| Crystal | System | Method | Remark | Result |
|---|---|---|---|---|
| Si(SiH3)2F-H + OH⁻ + N(CH3)4⁺ (aq), Si-H bond cleavage (Si cluster) | 3 further explicit waters, etchant at 1 mol/L, its parts already together, an alternative to the lowest path found, associative path | ωB97M-V/C-PCM//B3LYP-D4 | this method missed its lab check; rough, as a constrained structure stands in for a saddle | Gibbs energy barrier at 25 °C (largest rise from the reactants or any minimum reached first) 50.1 kJ/mol |
| aqueous-phase scission by HF of the Al–N linkage in the [Al(OH)3–NH2]⁻ cluster representing AlN in basic solution | 3 further explicit waters, etchant at 1 mol/L, a path on which the metal first binds the new group | ωB97M-V/SMD//B3LYP-D4 | this method missed its lab check; the metal has fewer neighbors than in many solids, so may react far more easily than its film; the metal may hold too few waters; ωB97M-V's barriers on metals are below measured ones | Gibbs energy barrier at 25 °C (largest rise from the reactants or any minimum reached first) 13.0 kJ/mol |
| cleavage of the Zn–O bond of the Zn(OH)(H2O)2–OSn(OH)3 cluster by HCl in aqueous solution (model of In, Ga, Zn or Sn oxide, e.g. IGZO or ITO) | 3 further explicit waters, etchant at 1 mol/L, its parts already together, a path on which the metal first binds the new group | r2SCAN-D4/SMD//B3LYP-D4 | this method missed its lab check; the metal has fewer neighbors than in many solids, so may react far more easily than its film; the metal may hold too few waters; ωB97M-V's barriers on metals are below measured ones; forms with a further bridge, which can be much lower, were left out | Gibbs energy barrier at 25 °C (largest rise from the reactants or any minimum reached first) 30.9 kJ/mol; log10 of the Eyring rate per bond in s⁻¹ (25 °C, 1 mol/L of preassociated etchant) 7.4 |
| aqueous SiF3-NHSi(CH3)3 + OH⁻ reaction (Si–N cleavage, SiCN cluster model) | 3 further explicit waters, etchant at 1 mol/L, associative path | LC-ωPBE-D3(BJ)/SMD//B3LYP-D4 | this method missed its lab check; another path, with a much lower barrier, may be taken instead; ωB97M-V's Si-N barriers are far below those from measured etch rates | Gibbs energy barrier at 25 °C (largest rise from the reactants or any minimum reached first) 45.2 kJ/mol; log10 of the Eyring rate per bond in s⁻¹ (25 °C, 1 mol/L of etchant) 4.9 |
| the aqueous cleavage of the Si-O bond of SiF2-O in the ring SiF2O(SiH2O) (a cluster model of strained SiO2) by F⁻ | 3 further explicit waters, etchant at 1 mol/L, associative path | ωB97M-V/C-PCM//B3LYP-D4 | this method missed its lab check; rough, as its top isn't a saddle | Gibbs energy barrier at 25 °C (largest rise from the reactants or any minimum reached first) 37.6 kJ/mol; log10 of the Eyring rate per bond in s⁻¹ (25 °C, 1 mol/L of etchant) 6.2 |
| the aqueous oxidation of the Si-Ge bond of Si(OH)3-GeH3 (a cluster model of SiGe) by H2O2 with NH3 | 3 further explicit waters, etchant at 1 mol/L, its parts already together, multistep oxidation | LC-ωPBE-D3(BJ)/SMD//B3LYP-D4 | this method missed its lab check; ωB97M-V's barriers for Ge and SiGe are far above those from measured etch rates | Gibbs energy barrier at 25 °C (largest rise from the reactants or any minimum reached first) 81.0 kJ/mol; log10 of the Eyring rate per bond in s⁻¹ (25 °C, 1 mol/L of preassociated etchant) -1.4 |
| aqueous Zr(OH)3-OZr(OH)3 + HF2⁻ reaction (Zr–O cleavage, ZrO2 cluster model) | 2 further explicit waters, etchant at 1 mol/L, an alternative to the lowest path found, a path on which the metal first binds the new group | ωB97M-V/C-PCM//B3LYP-D4 | this method missed its lab check; the metal has fewer neighbors than in many solids, so may react far more easily than its film; the metal may hold too few waters; ωB97M-V's barriers on metals are below measured ones; forms with a further bridge, which can be much lower, were left out | Gibbs energy barrier at 25 °C (largest rise from the reactants or any minimum reached first) 76.7 kJ/mol |
| aqueous SiF3-OSiF3 + HF2⁻ reaction (Si–O cleavage, SiO2 cluster model) | 3 further explicit waters, etchant at 1 mol/L, associative path | PBE0-D3(BJ)/SMD//B3LYP-D4 | this method missed its lab check; rough, as its top isn't a saddle | Gibbs energy barrier at 25 °C (largest rise from the reactants or any minimum reached first) 30.2 kJ/mol; log10 of the Eyring rate per bond in s⁻¹ (25 °C, 1 mol/L of etchant) 7.5 |
| HF-induced Si–Si bond scission in the silicon model cluster SiH(SiH3)2–SiH3 in the aqueous phase | 6 further explicit waters, etchant at 1 mol/L, an alternative to the lowest path found, associative path | ωB97M-V/SMD//B3LYP-D4 | this method missed its lab check | Gibbs energy barrier at 25 °C (largest rise from the reactants or any minimum reached first) 119.0 kJ/mol |
| cleavage of the Si(OH)F-Si back bond (the Si-Si bond) by water with NH3 as helper on an edge of a ten-atom Si cluster capped with H, representing a Si(100) face, in aqueous solution | 3 further explicit waters, etchant at 1 mol/L, associative path | ωB97M-V/C-PCM//B3LYP-D4 | this method missed its lab check | Gibbs energy barrier at 25 °C (largest rise from the reactants or any minimum reached first) 50.7 kJ/mol; log10 of the Eyring rate per bond in s⁻¹ (25 °C, 1 mol/L of etchant) 3.9 |
| aqueous Si(OH)3-GeH3 + HF + H3O⁺ reaction (Si–Ge cleavage, SiGe cluster model) | 3 further explicit waters, etchant at 1 mol/L, its parts already together, associative path | PBE0-D3(BJ)/SMD//B3LYP-D4 | this method missed its lab check; ωB97M-V's barriers for Ge and SiGe are far above those from measured etch rates | Gibbs energy barrier at 25 °C (largest rise from the reactants or any minimum reached first) 78.3 kJ/mol; log10 of the Eyring rate per bond in s⁻¹ (25 °C, 1 mol/L of preassociated etchant) -0.9 |
| the aqueous cleavage of the Ti-N bond of Ti(OH)3-NHTi(OH)3 (a cluster model of the oxidised surface of a nitride of Ti) by oxalic acid | 3 further explicit waters, etchant at 1 mol/L, a path on which the metal first binds the new group | LC-ωPBE-D3(BJ)/SMD//B3LYP-D4 | this method missed its lab check; the metal has fewer neighbors than in many solids, so may react far more easily than its film; the metal may hold too few waters; ωB97M-V's barriers on metals are below measured ones; forms with a further bridge, which can be much lower, were left out | Gibbs energy barrier at 25 °C (largest rise from the reactants or any minimum reached first) 34.5 kJ/mol; log10 of the Eyring rate per bond in s⁻¹ (25 °C, 1 mol/L of etchant) 6.8 |
| aqueous cleavage of the Sn-O bond of Sn(OH)3-OSn(OH)2CH3 (a cluster model of a tin-oxo resist) by F⁻ | 3 further explicit waters, etchant at 1 mol/L, a path on which the metal first binds the new group | ωB97M-V/C-PCM//B3LYP-D4 | this method missed its lab check; the metal has fewer neighbors than in many solids, so may react far more easily than its film; the metal may hold too few waters; ωB97M-V's barriers on metals are below measured ones; forms with a further bridge, which can be much lower, were left out | Gibbs energy barrier at 25 °C (largest rise from the reactants or any minimum reached first) 40.9 kJ/mol; log10 of the Eyring rate per bond in s⁻¹ (25 °C, 1 mol/L of etchant) 5.6 |
| the aqueous cleavage of the Si-N bond of Si(NH2)(OH)2-NHSiH3 (a cluster model of silicon nitride) by HF with H3PO4 | 3 further explicit waters, etchant at 1 mol/L, its parts already together, associative path | LC-ωPBE-D3(BJ)/SMD//B3LYP-D4 | this method missed its lab check; probably overstates the barrier, as another protonated group would leave first; ωB97M-V's Si-N barriers are far below those from measured etch rates | Gibbs energy barrier at 25 °C (largest rise from the reactants or any minimum reached first) 61.3 kJ/mol; log10 of the Eyring rate per bond in s⁻¹ (25 °C, 1 mol/L of preassociated etchant) 2.1 |
| the aqueous cleavage of the Si-Si bond of SiF3-SiH2PH2 (a cluster model of phosphorus-doped silicon) by F⁻ | 3 further explicit waters, etchant at 1 mol/L, associative path | DLPNO-CCSD(T)/CBS//B3LYP-D4 plus ωB97M-V/SMD solvation | this method missed its lab check | Gibbs energy barrier at 25 °C (largest rise from the reactants or any minimum reached first) 73.1 kJ/mol; log10 of the Eyring rate per bond in s⁻¹ (25 °C, 1 mol/L of etchant) 0.0 |
| aqueous oxidation of the Si-As bond of SiH2(OH)-AsH2 (a cluster model of arsenic-doped silicon) by H2O2 with HCl | 3 further explicit waters, etchant at 1 mol/L, its parts already together, multistep oxidation | LC-ωPBE-D3(BJ)/SMD//B3LYP-D4 | this method missed its lab check | Gibbs energy barrier at 25 °C (largest rise from the reactants or any minimum reached first) 101.9 kJ/mol; log10 of the Eyring rate per bond in s⁻¹ (25 °C, 1 mol/L of preassociated etchant) -5.1 |